Calculated properties

Within r²SCAN+U ΔSCF, Rb6Ba3P4S16 in P-42m (site: Ba1) is found to have a Stokes shift of Eu²⁺ of 0.61 eV.

Within r²SCAN+U ΔSCF, rhombohedral CsBaBr₃ in R3c is found to have a Stokes shift of Eu²⁺ of 0.29 eV and a depth of Eu²⁺'s 5d level below the conduction band of 0.83 eV.

LiBaF3 in Pm-3m was studied in r²SCAN+U ΔSCF, where its Stokes shift of Eu²⁺ equals 0.18 eV and its depth of Eu²⁺'s 5d level below the conduction band equals 0.68 eV.

orthorhombic CsBaI₃ in Cmcm was studied in r²SCAN+U ΔSCF, where its Stokes shift of Eu²⁺ equals 0.16 eV and its depth of Eu²⁺'s 5d level below the conduction band equals 0.67 eV.